Computed values

formula & symmetry & system & functional & remark & E − E$_{WZ}$ [meV atom⁻¹] \\
\hline
cubic AlN & F-43m & - & MACE-MPA-0 (machine-learned potential) & - & 10.72 \\
rocksalt CdS & - & - & PBE+D3(BJ) & - & 49.82 \\
4H-ZnS & P6$_3$mc & initial space group P63mc, form 2 & rVV10 & doubtful: it includes the strain energy of another functional's geometry & -2.42 \\
ZnO (zinc oxide) & F-43m & - & PBE & - & 7.03 \\
rocksalt CdTe & - & - & MS2 & doubtful: it includes the strain energy of another functional's geometry & 129.5 \\
GaP (gallium phosphide) & P6$_3$/mmc & - & GFN1-xTB (tight binding) & - & 397.9 \\
AlSb (aluminum antimonide) & Pa-3 & - & PBE+D4 & - & 68.66 \\
zinc-blende BeSe & F-43m & - & revPBE+D3(BJ) & - & -7.71 \\
zincblende InN & - & - & r2SCAN+D4 & - & 13.67 \\
rocksalt AlAs & - & - & PET-MAD-S 1.6 (machine-learned potential) & - & 343.1 \\
B1 GaN & - & - & r2SCAN & - & 467.9 \\
BeO & F-43m & - & PBEsol & - & 6.79 \\